Calculations on Hf6NiAl2 [P-62m] with DFT (r2SCAN) yield an absolute value of the nuclear quadrupole coupling constant of aluminum of 11.0 MHz and a highest nuclear quadrupole resonance frequency of aluminum of 3.31 MHz. Calculations on BaHfF₆ (barium hexafluorohafnate) [Cmme] with DFT (r2SCAN) yield an absolute value of the nuclear quadrupole coupling constant of hafnium of 1672 MHz and a highest nuclear quadrupole resonance frequency of hafnium of 349 MHz. Calculations on Ag₂GeAsSe₄ [P1] with DFT (r2SCAN) yield an absolute value of the nuclear quadrupole coupling constant of arsenic of 71.3 MHz and a highest nuclear quadrupole resonance frequency of arsenic of 35.9 MHz. With DFT (r2SCAN), we obtain for TaZn₂Al [P4/mmm] an absolute value of the nuclear quadrupole coupling constant of zinc of 18.7 MHz, a highest nuclear quadrupole resonance frequency of zinc of 5.59 MHz, an aluminum electric field gradient (Vzz) of 3.41 ×10²¹ V/m², an EFG asymmetry (Al) of 0.00, an absolute value of the nuclear quadrupole coupling constant of aluminum of 12.1 MHz and a highest nuclear quadrupole resonance frequency of aluminum of 3.63 MHz.